{"formula": "TiSnS2Se2", "sg": "P-3m1", "xc": "mTASK", "calculated lowest direct bandgap [eV]": 0.904}
{"formula": "Pt2Zr3Si4", "sg": "C2/m", "xc": "BLYP", "DOS within ~0.2 eV of E_F [states/eV per atom]": 0.332}